Calculated properties

At the r²SCAN level, Zr2RuAl3 (#194) shows a mean interband ε2 from 800 to 2500 nm of 36.

At the r²SCAN level, LuCoC2 (#38) shows a mean interband ε2 from 800 to 2500 nm of 14.